Calculated properties

Zn2HfSnO6 (#146), at 4 GPa by DFT (PBEsol) -> lattice parameter a 5.243 angstrom, unit-cell parameter c 14.04 angstrom, crystallographic density Dx 7.807 g/cm3, average nearest-neighbor distance ⟨dNN⟩ 1.990 angstrom, distance from zinc to the closest atom in its first coordination shell 1.974 angstrom, longest Zn bond length in the first coordination shell 1.986 angstrom